Simulation summary

| Crystal | Case | Theory | Remark | Energy relative to 0.5 rock-salt SrO + 0.5 rock-salt BaO [meV per formula unit] |
|---|---|---|---|---|
| a (001) superlattice of rock-salt SrO and BaO | 1 and 1 cation planes in turn, stress-free | GGA-PBEsol | not checked against measurements | 90.6 |